r2SCAN meta-GGA gives a substitutional Cd impurity at the Au site in orthorhombic Ba2AuZn3 (Fmmm) (1 in 4) a lattice constant a of 9.255 Å, a lattice constant b of 9.195 Å, a lattice constant c of 16.04 Å, a mean distance from the doped site to its 3 nearest neighbours of 2.767 Å and a change in volume per atom of 1.218 %.